Compound  Theory  Remark  Electronic contribution to the reaction energy [eV]  Gibbs free energy of reaction at 200 °C and 1 bar partial pressure of each gas [eV]  Gibbs free energy of reaction at 300 °C and 1 bar partial pressure of each gas [eV]  Gibbs free energy of reaction at 400 °C and 1 bar partial pressure of each gas [eV]
reaction 5 Mo((CH3)3CN)2(N(CH3)2)2(g) + 3/2 Si2Cl6(g) → Mo5Si3(s) + 10 CH3C(CH2)CH3(g) + 10 CH3NCH2(g) + 11/2 H2(g) + 5 N2(g) + 9 HCl(g)  RPBE//rev-vdW-DF2  this method missed its lab check, putting depositions too far uphill  16.00  -11.16  -16.02  -20.89